BaTiO₃ in the perovskite structure with 1 Na and 1 Nb substituting for Ba and Ti, respectively, per 8 f.u., one quasi-random realization, no residual stress / r²SCAN+rVV10 (remark: not checked against measurements) / energy of formation from the perovskites, 0.875 BaTiO₃ + 0.125 NaNbO₃: 46.9 meV per formula unit